Within DFT (r2SCAN), Pd8ZnBi2 (C2/m) is found to have an ε_2^inter(3 eV) of 12 and an ε_2^inter(5 eV) of 6.1.